Computed values

CoInF5 [C2/c] | r2SCAN+U | B/G 2.77 | longitudinal elastic wave velocity (vl) 5.60 km/s | shear wave velocity 2.76 km/s | average speed of sound 3.10 km/s | Debye temperature θD 387 K | minimum lattice thermal conductivity 1.1 W/m·K